{"compound": "CoNi4", "space_group": "I4/m", "system": "(110) surface, 11.6 Å film", "method": "PBEsol+DMFT", "largest screened d-shell local moment in the paramagnetic phase [μB]": 1.349, "maximum instantaneous local moment of a d shell [μB]": 1.771, "mass enhancement m*/m": 2.969}
{"compound": "BaCoSi", "space_group": "P4/nmm", "method": "PBEsol+DMFT", "largest screened d-shell local moment in the paramagnetic phase [μB]": 0.085, "maximum instantaneous local moment of a d shell [μB]": 1.351, "mass enhancement m*/m": 1.108}
{"compound": "B2Co3O6 kotoite", "method": "PBEsol+DMFT", "remark": "not the ground state", "largest screened d-shell local moment in the paramagnetic phase [μB]": 2.885, "maximum instantaneous local moment of a d shell [μB]": 2.905}
{"compound": "Ir2Co5", "space_group": "C2/m", "system": "(001) surface, 11.2 Å film", "method": "PBEsol+DMFT", "largest screened d-shell local moment in the paramagnetic phase [μB]": 1.146, "maximum instantaneous local moment of a d shell [μB]": 1.772, "mass enhancement m*/m": 2.112}
{"compound": "Ni3C", "space_group": "P6322", "system": "neutral C-on-Ni antisite, 24-atom cell", "method": "PBEsol+DMFT", "largest screened d-shell local moment in the paramagnetic phase [μB]": 0.144, "maximum instantaneous local moment of a d shell [μB]": 1.064}
{"compound": "palladium disulfide (PdS2)", "space_group": "Pnnm", "method": "PBEsol+DMFT", "largest screened d-shell local moment in the paramagnetic phase [μB]": 0.108, "maximum instantaneous local moment of a d shell [μB]": 0.908, "mass enhancement m*/m": 1.145}
{"compound": "Ni6Sb", "space_group": "P4/mmm", "system": "neutral nickel vacancy (site 2 of 3), supercell size: 28 atoms", "method": "PBEsol+DMFT", "largest screened d-shell local moment in the paramagnetic phase [μB]": 0.342, "maximum instantaneous local moment of a d shell [μB]": 1.035}
{"compound": "CoFe7", "space_group": "Fmmm", "system": "gold replacing cobalt, sublattice concentration 1/4", "method": "PBEsol+DMFT", "largest screened d-shell local moment in the paramagnetic phase [μB]": 0.945, "maximum instantaneous local moment of a d shell [μB]": 2.041}
{"compound": "monoclinic aluminum niobate", "space_group": "C2/m", "method": "PBEsol+DMFT", "largest screened d-shell local moment in the paramagnetic phase [μB]": 0.000, "maximum instantaneous local moment of a d shell [μB]": 1.372}
{"compound": "perovskite lanthanum titanium trioxide", "space_group": "Pnma", "system": "cadmium replacing lanthanum, doped with 25% cadmium", "method": "PBEsol+DMFT", "largest screened d-shell local moment in the paramagnetic phase [μB]": 0.348, "maximum instantaneous local moment of a d shell [μB]": 1.306}
{"compound": "nickel oxide (NiO)", "space_group": "R-3m", "system": "arsenic replacing oxygen, sublattice concentration 1/14", "method": "PBEsol+DMFT", "largest screened d-shell local moment in the paramagnetic phase [μB]": 1.877, "maximum instantaneous local moment of a d shell [μB]": 1.908}
{"compound": "CoPTa4", "space_group": "I422", "system": "carbon replacing phosphorus, sublattice concentration 1/4", "method": "PBEsol+DMFT", "largest screened d-shell local moment in the paramagnetic phase [μB]": 0.137, "maximum instantaneous local moment of a d shell [μB]": 1.462}
{"compound": "magnesium boron nitride (Mg3BN3)", "space_group": "P4/mmm", "system": "iron replacing boron, sublattice concentration 1/8", "method": "PBEsol+DMFT", "largest screened d-shell local moment in the paramagnetic phase [μB]": 2.766, "maximum instantaneous local moment of a d shell [μB]": 2.894}
{"compound": "B6CrTa2", "space_group": "P6/mmm", "method": "PBEsol+DMFT", "largest screened d-shell local moment in the paramagnetic phase [μB]": 1.273, "maximum instantaneous local moment of a d shell [μB]": 2.230}
{"compound": "Heusler MnCo2Si", "space_group": "Fm-3m", "method": "PBEsol+DMFT", "largest screened d-shell local moment in the paramagnetic phase [μB]": 3.275, "maximum instantaneous local moment of a d shell [μB]": 3.479}
{"compound": "manganese tetraboride (MnB4)", "system": "(010)-oriented slab, approx. thickness 11 Å, Al instead of the outermost B", "method": "PBEsol+DMFT", "largest screened d-shell local moment in the paramagnetic phase [μB]": 0.395, "maximum instantaneous local moment of a d shell [μB]": 1.847, "mass enhancement m*/m": 1.409}